First-principles data

With SOGGA, we obtain for orthorhombic perovskite ScVO3 (+1% [010] uniaxial strain) a magnetization M of 0.4 Bohr magnetons per atom.